According to r²SCAN and HSE06, ZnNiCr4S8 in F-43m (remark: signs depend on the cell's orientation) has a piezoelectric coefficient e14 of 0.21 C/m2.
At the DFT (r2SCAN) level, YScO3 in P63cm (remark: signs depend on the cell's orientation) shows a piezoelectric coefficient e15 of 0.01 C/m2, a piezoelectric coefficient e31 of -0.10 C/m2 and a piezoelectric coefficient e33 of -0.38 C/m2.